When Sc2SrTe4 (Pnma) is calculated with r2SCAN+rVV10, the elastic constant (C11) is 84.6 GPa, the elastic constant (C12) is 28.1 GPa, the elastic constant (C13) is 32.2 GPa, the elastic constant (C22) is 86.0 GPa, the elastic constant (C23) is 33.4 GPa and the elastic constant (C33) is 87.0 GPa.